{"compound": "ZrWC", "space_group": "P3m1", "method": "GGA-PBE", "lattice constant a [Å]": 3.144, "lattice constant c [Å]": 5.081, "density [g/cm³]": 10.96, "mean distance to the nearest neighbour [Å]": 2.198}